DFT results

Calculations on monoclinic Ga$_{2}$Al$_{2}$GeO$_{8}$ in C2/m, #12 with r2SCAN meta-GGA yield a shear modulus of elasticity of 98 GPa and a Young's modulus (Y) of 249 GPa.

With isotropic Eliashberg theory in r2SCAN, we obtain for monoclinic Zr$_{8}$Tc intermetallic in C2/m, #12 an isotropic Migdal–Eliashberg critical temperature of 5.7 K.

With r2SCAN meta-GGA, we obtain for GeSi2N4 in R-3 a theoretical density of 3.98 g/cm3, a formation energy ΔE$_{cp}$ relative to the most competing phases of -5 meV/atom and a cohesive energy of 5.52 eV per atom.

With AMSET without the carriers' screening of phonons (r2SCAN's bands fitted to HSE06's, without spin-orbit coupling), we obtain for monoclinic KTl$_{3}$Te$_{2}$SeS in P2$_{1}$, #4 (temperature: 300, bands: hse06, carriers: electrons, doping: 19) an n-type carrier mobility at 300 K computed with AMSET of 68 cm² V⁻¹ s⁻¹, an AMSET electron mobility along the second-best axis at 300 K of 50 cm² V⁻¹ s⁻¹, a polar optical phonon (POP) fraction of intrinsic electron scattering at 300 K of 99 %, a 1/τ$_{POP}$ (electrons, pure crystal, 300 K) of 79.7 per ps, a μ$_{e}$ (n = 10¹⁹ cm⁻³, 300 K, AMSET) of 59 cm² V⁻¹ s⁻¹ and an electrical conductivity σ calculated with AMSET for 10¹⁹ cm⁻³ electron doping at 300 K of 95 S/cm.